Simulation summary

compound, symmetry, case, functional, remark, result
glassy InGaZnO₄, -, "O atom (bonded to 2 In and 1 Zn; 2.59 Å from the defect) at interstitial H (charge -1; as H on metal; nearest metals Zn at 1.6 Å, In at 2.0 Å, Zn at 2.5 Å, Zn at 2.5 Å and Ga at 3.0 Å)", r2SCAN meta-GGA, such values missed their lab check; a learned potential made the glass; usually not the lowest form at this charge, quadrupole coupling C_Q of ¹⁷O 4.65 MHz; field-gradient asymmetry η 0.20
a-In-Ga-O (cation ratio In:Ga = 1:2), -, "Ga atom (bonded to 5 O; 3.83 Å from the defect) at an O vacancy holding one H (charge -1; as H on metal; the missing O was bonded to 4 In; nearest metals In at 2.0 Å, In at 2.1 Å, In at 2.2 Å, In at 2.8 Å and Ga at 3.3 Å)", r2SCAN meta-GGA, "not checked against measurements; a learned potential made the glass; metals trap two of the electrons, and in HSE06 such forms are almost never as stable as charge +1; without the cell's charged background, about 0.2 eV higher per unit of positive charge; with the core hole its sign may differ", initial-state Ga 1s binding-energy shift (relative to its element's mean in the defect-free film) 0.10 eV; initial-state Ga 1s binding-energy shift (relative to the same atom without the defect) -0.02 eV
amorphous SiO2 with 4.1 OH per nm², -, "etch step (*O)3SiF + HF(g) + NH3(g) → (*O)2SiF2 + *OH + NH3(g) (HF breaking the Si-O back bond, with NH3 as the proton's relay), at a site where one Si atom starts bonded to F at 1.59, O at 1.60, O at 1.63, O at 1.63 Å, 1.45 nm² cell", r2SCAN+rVV10, "one patch of a glass that a learned potential made; one site of one small amorphous model; the reference surface relaxed to a lower form; the surface is metastable, as it has a lower form", length of the new Si-F bond in the product 1.58 Å; length of the new O-H bond in the product 0.96 Å
isolated S⁰–V⁰ atom pair, -, "lowest electronic state found, relative to the separate atoms", scalar-relativistic PBE0, not checked against measurements, interaction energy (1.8 Å apart) -3.380 eV
GaN, P63mc, "wurtzite structure, in tension along [10-11], other stresses relaxed", r2SCAN meta-GGA, -, "lowest phonon frequency (over a small supercell's wavevectors without the translations, negative if imaginary, at 17.5% tensile strain) 1.77 THz"
W(CO)₆ on hydroxylated monoclinic HfO₂(1̄11) with 2.3 terminal and 2.3 bridging OH per nm², -, "coverage 0.76 per nm², intact", HSE06-D3//r2SCAN+rVV10, not checked against measurements; a bond of the surface opens, adsorption energy (negative if bound) -1.30 eV
diamond cubic Si, -, "As_Si–V_Si, charge 0, spin 1/2, about Cs symmetry", r2SCAN on HSE06 geometries, -, net spin on all the As atoms 0.01 electrons; net spin on all the Si atoms 0.99 electrons
PtAl, P2_13, Cl substitutional on Al, r2SCAN meta-GGA, -, relaxation volume (216-site supercell) 7.8 Å³; distance from the defect atom to the nearest Pt atom 2.56 Å; displacement of the Cl defect atom from the center of its site 0.24 Å; Bader charge of the Cl defect atom -0.42 e
CCHCHCO(ads) → CHCHC(ads) + CO(ads) on Ir(211), -, -, rev-vdW-DF2, -, C-C distance in the transition state (breaking bond) 1.68 Å; magnitude of the transition state's imaginary frequency (rigid slab) 274 cm-1; net Bader charge on the adsorbate in the transition state -0.58 e; zero-point correction to the forward barrier -0.07 eV
aqueous Si–N bond cleavage in Si(NHSiH₃)F₂-NHSiH₃ (Si3N4 cluster model) by H2O with the assistance of H₃PO₄, -, "3 further explicit waters, etchant at 1 mol/L, associative path", LC-ωPBE-D3(BJ)/SMD//B3LYP-D4, this method missed its lab check, "Gibbs energy of the seventh transition state relative to the separated reactants (H transfer, 25 °C) 21.1 kJ/mol; Gibbs energy of the seventh intermediate relative to the separated reactants (adduct, 25 °C) -1.5 kJ/mol; Gibbs energy of the eighth transition state relative to the separated reactants (Si-N breaks, 25 °C) 28.2 kJ/mol; Gibbs energy of the product complex relative to the separated reactants (25 °C) -36.7 kJ/mol"
dissociation of adsorbed SiBr₄ into SiBr₃* and Br* on Si-terminated C54 TiSi₂(111), -, -, r2SCAN+rVV10//rev-vdW-DF2, the same calculation in rev-vdW-DF2 missed its lab check, activation barrier from the adsorbed reactant 0.50 eV; energy of the transition state relative to the gas-phase reactant 0.01 eV
adsorbed hydrogen atom on a rhodium (111) surface already carrying 2.5 cyclopentadienyl ligands per square nanometer, -, 1.57 nm² cell, rev-vdW-DF2, this method missed its lab check on clean surfaces; the clean surface's cell may differ in width, change in adsorption energy from the clean surface (positive if weaker) 0.07 eV